Simulation summary

Q: What does HSE give for the Pd<sub>Si</sub>–H<sub>i</sub> center in diamond cubic Si (space group Fd-3m) (charge 0, spin 1/2, about C1 symmetry, nucleus: Si with 1 H at 1.70 Å, 3 Si at 2.32 to 2.37 Å and 1 Pd at 2.44 Å, 4.04 Å from the atom with the most spin)?
A: The local spin population from Voronoi analysis is 0.083 electrons, the atomic s spin population ρ<sub>s</sub> (PAW sphere) is 0.003 electrons, the site-projected net spin of p character (PAW sphere) is 0.033 electrons and the d-orbital spin population in the atom's PAW sphere is 0.002 electrons.

Task: estimate the DD-PBE0 on HSE06 geometries result for the C<sub>i</sub>–F<sub>i</sub> center in 4H-SiC (space group P6<sub>3</sub>mc) (4H polytype, charge -2, spin 1/2, about Cs symmetry, nucleus: Si with 4 C at 1.84 to 1.89 Å, 4.39 Å from the atom with the most spin, mean of 2 alike).
Answer: local spin population from Voronoi analysis 0.015 electrons

Q: What does r2SCAN on HSE06 geometries give for Ti on Hf's site next to interstitial H in monoclinic HfO2 (space group P21/c) (charge 0, spin 1/2, about C1 symmetry, nucleus: Hf with 7 O at 2.06 to 2.25 Å, 3.32 Å from the atom with the most spin)?
A: The local spin population from Voronoi analysis is 0.006 electrons.

Q: What does DD-PBE0 on HSE06 geometries give for Fe on Si's site in β-Si3N4 (space group P63/m) (charge -1, spin 5/2, about Cs symmetry, nucleus: Si with 4 N at 1.68 to 1.74 Å, 3.07 Å from the atom with the most spin)?
A: The local spin population from Voronoi analysis is 0.013 electrons.